* LaCuSb2O7Cl (P4/mmm), at 3 GPa: MS0 (remark: doubtful: the run may have ended in a false, metastable or unconverged electronic or spin state) DOS near E_F (about ±0.4 eV) 0.213 states/eV per atom, maximum local spin moment 0.000 Bohr magnetons
* orthorhombic Al2CoNbW2 (Pmma): hybrid DFT (HSE06) cell volume per atom 14.6 Å³ per atom
* rhombohedral Br3I3Rb2Zr (R-3m), at 1 GPa: DFT (r2SCAN) cell volume per atom 37.4 Å³ per atom
* tetragonal Cu2NbPt5 (I4/mmm): LAK (remark: doubtful: it includes the strain energy of another functional's geometry) formation enthalpy -0.43 eV/atom